Crystal & Space group & Case & Functional & Remark & Formation energy change ΔE$_{form}$ of the defect in charge state 0 for a -1.5% hydrostatic change in cell volume [meV] & Formation energy change ΔE$_{form}$ of the defect in charge state 0 for a +1.5% hydrostatic change in cell volume [meV] & Strain-induced shift in formation energy under -2% in-plane biaxial strain on (001), charge state q = 0 [meV] & Strain-induced shift in formation energy under +2% in-plane biaxial strain on (001), charge state q = 0 [meV] & E$_{form}$(ε = -1%) − E$_{form}$(ε = 0), uniaxial σ ∥ [100], q = 0, lowest-energy orientation [meV] & E$_{form}$(ε = +1%) − E$_{form}$(ε = 0), uniaxial σ ∥ [100], q = 0, lowest-energy orientation [meV] \\
\hline
wurtzite AlN & P63mc & Ca on Al's site next to Mg on Al's site, in its lowest form at each charge & hybrid DFT (HSE06) & the spin is unsure; not checked against measurements & 336 & -333 & 723 & -814 & 128 & -147 \\